{"compound": "Ba3N2O12Si6", "space_group": "P-3", "system": "ε_[1-100] = -1%, uniaxial", "method": "DFT-PBEsol", "hole effective mass mh* harmonically averaged over directions [m_0]": 1.833, "energy relative to the unstrained structure [meV per atom]": 0.616, "σ_uniaxial (tensile > 0) [GPa]": -1.282}
{"compound": "ordered Ga0.25Al0.75As", "space_group": "Cm", "system": "[001]–[010] shear strain: +1.5%", "method": "DFT-PBE", "hole effective mass mh* harmonically averaged over directions [m_0]": 0.238}